Formula; Space group; Theory; Result; experiment
WTeO5; P2_1; r²SCAN+rVV10; "density 6.44 g/cm³; energy above competing phases 108 meV/atom; cohesive energy 5.30 eV/atom"; -
CaSiN2; I-42d; r²SCAN+rVV10; "density 3.36 g/cm³; energy above competing phases 13 meV/atom; cohesive energy 5.65 eV/atom"; -
MoNiB; Pnma; r²SCAN; "density 8.98 g/cm³; energy above competing phases 15 meV/atom; cohesive energy 5.90 eV/atom; states at Fermi level 0.59 per eV per atom"; -
TaSbN2; R-3m; r²SCAN+rVV10; "density 9.42 g/cm³; energy above competing phases 241 meV/atom; cohesive energy 5.79 eV/atom; states at Fermi level 0.26 per eV per atom"; -
Fe4Ir3Al; Immm; r²SCAN; "density 13.04 g/cm³; energy above competing phases 24 meV/atom; cohesive energy 5.83 eV/atom; states at Fermi level 0.38 per eV per atom"; -
CsCl-type RbBr; -; GGA-PBEsol; "density 4.07 g/cm³; energy above competing phases 27 meV/atom"; RbBr (face-centred cubic, Fm-3m): density 3.35 g/cm³
Zn2InNbN4; Pm; r²SCAN+rVV10; "density 6.76 g/cm³; energy above competing phases 122 meV/atom; cohesive energy 4.41 eV/atom"; -
Ho5Os4Ge10; P4/mbm; r²SCAN; "density 10.61 g/cm³; energy above competing phases -6 meV/atom; states at Fermi level 0.51 per eV per atom"; -
InGa2Hf3Se9; P-31m; r²SCAN+rVV10; "density 6.49 g/cm³; energy above competing phases 11 meV/atom; cohesive energy 4.72 eV/atom"; -
AuHf4Te8; P3m1; r²SCAN; "density 7.90 g/cm³; cohesive energy 4.44 eV/atom; states at Fermi level 0.263 per eV per atom"; -
CsRbGd2O4; Pmmn; r²SCAN; "density 6.73 g/cm³; energy above competing phases 3 meV/atom; cohesive energy 5.44 eV/atom"; -
LiTaW3Te2S6; P63/mmc; r²SCAN; "density 7.66 g/cm³; energy above competing phases 20 meV/atom; cohesive energy 5.16 eV/atom"; -